crystal; functional; result
Fm-3m LaP(100) on Fd-3m Si(100); r²SCAN+rVV10; "closest atomic contact across the interface 2.29 Å; potential step due to the interface dipole -1.30 eV"
BiAl0.5Lu0.5O3/potassium niobate heterostructure, (001) orientation, at the in-plane lattice constant of K0.5Na0.5SbO3; a dielectric-dependent hybrid with spin–orbit coupling; "valence-band edge of BiAl0.5Lu0.5O3 above that of KNbO3 0.426 eV; calculated bandgap of BiAl0.5Lu0.5O3 3.41 eV; calculated bandgap of KNbO3 2.99 eV"
B2 ErMg (100)/wurtz-stannite Cu2HgSiS4 (010) interface; r²SCAN+rVV10; "closest atomic contact across the interface 2.44 Å; potential step due to the interface dipole -1.74 eV"
MgAl2S4 on PtTeSe; HSE06 with r²SCAN's spin-orbit shift; "calculated bandgap of PtTeSe 1.13 eV; calculated bandgap of MgAl2S4 3.02 eV"